First-principles data

Cu(CH3C(O)CHC(CH2)O)(acac) adsorbed on Cu(111), acac: acetylacetonate by rev-vdW-DF2 -> adsorbate Cu–C bond length 2.12 Å